(1 0 0) AlFeMo surface (I4mm), film thickness 5.7 Å / GGA-PBE (remark: doubtful: it includes the strain energy of another functional's geometry) / γ_surf 2.8 J m-2
(1 1 0) zincblende HgSe surface (F-43m), film thickness 11.1 Å / GGA-PBE / calculated lowest direct bandgap 0.313 eV [experiment: bulk HgSe (F-43m): band gap = 0.0 eV (zero-gap material)]
CuAl₃Sc₄ (Im-3m) / GGA-PBE / crystal density 3.534 g/cm3 / nearest-neighbor distance averaged over all atoms 2.914 Å / lattice parameter along the a axis 6.730 Å / average distance between Cu and its 8 nearest neighbours 2.914 Å / average distance between Al and its 8 nearest neighbours 2.914 Å
PbIBr, freestanding sheet / DFT-LDA / maximum zone-centre phonon frequency ω_max of the modelled cell 139.3 cm⁻¹